At the HSE06 level, a Fe$_{Co}$ center (site 1 of 2) in tavorite-type LiCoSO$_4$F (1 in every 4 substituted) shows a ΔE$_{sub}$ of -0.13 eV.
At the rMS-RPBEl level, La3CrAl3Ge2 (space group P-62m) (remark: doubtful: it includes the strain energy of another functional's geometry) shows a ΔE$_f$ of -0.59 eV atom⁻¹.
At the r²SCAN+rVV10 level, the (111) surface of WIr3 (space group Pm-3m) (8.9 Å film) (remark: doubtful: it includes the strain energy of another functional's geometry) shows a surface energy per unit area of 2.84 J m-2.
According to PBEsol, ordered Sn$_{1.5}$Ge$_{2.5}$C (space group #44) has an incompressibility of 76 GPa.
At the r²SCAN level, Ba$_2$TlNbO$_6$ (space group #12) shows a cell parameter a of 10.31 Å, a cell length b of 5.951 Å and a lattice parameter c of 5.983 Å.
According to PBEsol, WPt$_5$ (space group #155) has a ΔE$_f$ of -0.18 eV atom⁻¹.
According to PBEsol, NiPt (001) (space group #141) (slab thickness = 7.6 Å) has a surface energy per unit area of 2.41 J m-2.
At the r²SCAN level, ScCuOS (100) (space group #129) (slab thickness = 7.2 Å) (remark: doubtful: the cells may differ in a second way, such as a distortion that only some of them made, so their differences needn't come from the stated change) shows an electron affinity (EA) of 2.31 eV.
At the DD-RSH-CAM level, Al3PAs2 (space group I-4m2) shows a calculated largest energy gap near the Fermi level of 2.178 eV and a calculated energy gap between occupied and unoccupied states of 2.178 eV.
According to PBEsol, MgCd$_4$BeS$_3$Te$_3$ (space group #8) has an effective mass of electrons of 0.14 m_0.
According to r²SCAN, a Ga$_{Si}$ center in orthorhombic SiS$_2$ (1 in every 12 substituted) has a calculated largest energy gap near the Fermi level of 3.076 eV and a calculated energy gap between occupied and unoccupied states of 0.000 eV.
According to PBEsol, ordered Sr$_{2.5}$Ca$_{0.5}$Zn$_2$ (101) (space group #123) (slab thickness = 11.3 Å) has a surface energy per unit area of 0.69 J m-2.